Computed values

compound, symmetry, functional, cell volume per atom [Å³ per atom]
ordered Ga0.8Al0.2N, I-4, HISS, 11.0